DFT results

interstitial H in amorphous Sn-Zn-O with an Sn/Zn atomic ratio of 1/2, N = 154 atoms, sample 3 | HISS + transition-state theory with r2SCAN prefactors (remark: a learned potential made the glass; the activation energy is too high, to judge by measurements on In-Ga-Zn oxides) | activation energy of the defect's diffusivity at charge +1, 100 to 400 °C: 1.38 eV | log₁₀(D₀ / cm² s⁻¹) for charge state +1, 100–400 °C: -1.2
interstitial H in amorphous In2O3 (in cells of 150 atoms), N = 150 atoms, sample 1 | HISS + transition-state theory with r2SCAN prefactors (remark: a learned potential made the glass; the activation energy is too high, to judge by measurements on In-Ga-Zn oxides) | activation energy of the defect's diffusivity at charge +1, 100 to 400 °C: 1.27 eV | log₁₀(D₀ / cm² s⁻¹) for charge state +1, 100–400 °C: -1.0